VNi2Sb [Cmcm, no. 63] | DFT (r2SCAN) | ρ 7.48 g/cm³ | energy above the convex hull of competing phases 142 meV atom⁻¹ | atomisation energy per atom 4.24 eV/atom | electronic DOS g(E_F) 0.69 per eV per atom
In4Se3S [P6_3mc, no. 186] | r2SCAN+rVV10 | ρ 5.27 g/cm³ | energy above the convex hull of competing phases 8 meV atom⁻¹ | atomisation energy per atom 3.38 eV/atom